DFT results

The reaction [C8H17O3P]H* + RuO4 → [C8H17O3P]ORuO2(OH)* at a full inhibitor layer of octylphosphonic acid (bound by OctPO3H2 + OH* → PC8H18O3* + H2O; 4.1 per nm²), less one molecule per cell, on amorphous SiO2 with 4.1 OH/nm² (A = 1.45 nm², P = 10 Pa) was studied in transition-state theory on r²SCAN+rVV10 (remark: not checked against measurements; an unconfirmed saddle; one patch of a glass that a learned potential made; the reference layer relaxed to a lower form; the slab has a lower form; with estimated vibrations), where its log₁₀ of the net reaction rate per surface site (s⁻¹) at 150 °C, side reactions ignored equals -7.5, its log₁₀ of the net reaction rate per surface site (s⁻¹) at 250 °C, side reactions ignored equals -5.9 and its log₁₀ of the net reaction rate per surface site (s⁻¹) at 350 °C, side reactions ignored equals -4.9.